Crystal  Symmetry  System  Functional  Remark  Result
orthorhombic MgB₄ (magnesium tetraboride)  #62  Mg vacancy, in the growth that favours it most  r²SCAN with HSE06 band edges  further charges may be stable  formation energy in the -2 charge state with the Fermi level at the valence band maximum 0.98 eV
GeSiS4  I-4  F on S's site, in the growth that favours it most  r²SCAN with HSE06 band edges  -  formation energy in the +1 charge state with the Fermi level at the valence band maximum -0.48 eV; formation energy in the 0 charge state with the Fermi level at the valence band maximum 1.26 eV; formation energy in the -1 charge state with the Fermi level at the valence band maximum 3.36 eV